Computed values

Calculations on AlCuPt₂ (space group P4mm) with EAM (force field) (remark: doubtful: the cell is unstable against strain in DFT) yield a C11 of 96.52 GPa, a C12 of 154.1 GPa, a C13 of 139.9 GPa, a C33 of 250.7 GPa and a C44 of 54.65 GPa.

With SevenNet-l3i5 (machine-learned potential), we obtain for silver hexafluorotantalate (AgTaF₆) (space group R3̄m) (remark: doubtful: the cell is unstable against strain in DFT) a C11 of 16.38 GPa, a C12 of 55.03 GPa, a C13 of 12.97 GPa, a C33 of 17.97 GPa and a C44 of 7.27 GPa.

With DFT (LDA), we obtain for HgNaS₄Sb (space group I4̄) (remark: doubtful: it relaxed to a cell whose proportions differ from the given one's by over 8%) a C11 of 25.46 GPa, a C12 of 22.56 GPa, a C13 of 16.45 GPa, a C33 of 17.74 GPa and a C44 of 8.34 GPa.

With DFT (PBEsol), we obtain for AgBSe₂ (space group I4̄2d) (remark: doubtful: the cell is unstable against strain in DFT) a C11 of 125.7 GPa, a C12 of 75.13 GPa, a C13 of 71.72 GPa, a C33 of 90.26 GPa and a C44 of -21.51 GPa.